γ-germanium selenide [P63mc] was studied in r2SCAN+rVV10, where its lowest optical phonon at the zone centre (negative if imaginary) equals 20.25 cm⁻¹.